DFT results

According to DFT (r2SCAN), a neutral vacant C site (Va_C) in LiZn(CO3)(OH) in Pmn21, no. 31 (C-rich) has a formation energy before relaxation of 10.09 eV and a Δμ_tot of 0.0 μ_B.

According to DFT (r2SCAN), a neutral vacant vanadium site (Va_V) in CrV2S4 in C2/m, no. 12 (V-rich) has a formation energy before relaxation of 3.45 eV.

According to DFT (r2SCAN), a neutral vacant Sb site (Va_Sb) in bytízite (Cu3SbSe3) (Sb-rich) has a formation energy before relaxation of 1.07 eV.

According to r2SCAN+rVV10, a neutral vacant Sn site (Va_Sn) in Ag2BeSnSe4 in I-4, no. 82 (Sn-rich) has a formation energy before relaxation of 4.90 eV.

At the DFT (r2SCAN) level, a neutral vacant Ru site (Va_Ru) in 6H-perovskite Ba3InRu2O9 (Ru-rich) shows a formation energy before relaxation of 8.85 eV.

According to DFT (r2SCAN), a neutral vacant Cd site (Va_Cd) in Ag2CdSiSeS3 in Cm, no. 8 (Cd-rich) has a formation energy before relaxation of 3.19 eV.

According to DFT (r2SCAN), a neutral vacant Ge site (Va_Ge) in Cu2CdGeSeS3 in Cm, no. 8 (Ge-rich) has a formation energy before relaxation of 3.82 eV.

According to r2SCAN+rVV10, a neutral vacant Al site (Va_Al) in ordered CuAlTe1.5Se0.5 in C2, no. 5 (Al-rich) has a formation energy before relaxation of 3.03 eV.

At the DFT (r2SCAN) level, a neutral vacant Cr site (Va_Cr) in CuCr2Se4 in Fd-3m, no. 227 (Cr-rich) shows a formation energy before relaxation of 4.19 eV.

At the DFT (r2SCAN) level, a neutral vacant Ta site (Va_Ta) in TiTaC2 in P4/mmm, no. 123 (Ta-rich) shows a formation energy before relaxation of 6.92 eV.